First-principles data

simmonsite (Na$_{2}$LiAlF$_{6}$), ion: Na, by: vacancy, directions: 1 | a learned potential (on structures that it relaxed and DFT didn't) | migration barrier for Na by vacancies along the easiest path, by a learned potential: 1.10 eV